Calculated properties

- monoclinic CoI2O6 [P2_1, No. 4], (0 0 1) surface plane, 9.3 Å film: hybrid DFT (HSE06) surface energy γ 0.45 J m-2
- monoclinic ordered Cd0.8Hg0.2O [C2/m, No. 12], (1 0 0) surface plane, 9.6 Å film: hybrid DFT (HSE06) ionization potential (IP) 5.31 eV
- AgCuNiSn [Ama2], (010) surface, 8.9 Å film: hybrid DFT (HSE06) (remark: doubtful: it includes the strain energy of another functional's geometry) surface energy γ 0.82 J m-2
- orthorhombic Sr-Ga compound Sr2Ga3 [Fdd2, No. 43]: PET-OMat-S (machine-learned potential) mean atomic volume 26.8 A^3/atom